First-principles data

[optB88-vdW on rev-vdW-DF2 geometries] pristine Cu(111), ordered monolayer of the amine C10H6F17N (R-NH2 → RNH2*, R = 1H,1H,2H,2H-perfluorodecyl), 3.04 molecules per square nanometre, with 1 in the computational cell (remark: not checked against measurements): reaction energy per molecule (from the uncoated surface and the gas, negative if favourable) = -1.90 eV
[BEEF-vdW on rev-vdW-DF2 geometries] bare W(110), ordered monolayer of the thiol C7H8S (R-SH → RS* + ½ H2, R = benzyl), 4.72 molecules per nm², 2 per cell (remark: not checked against measurements): reaction energy per molecule (from the uncoated surface and the gas, negative if favourable) = -2.30 eV, work function of the uncoated surface = 5.06 eV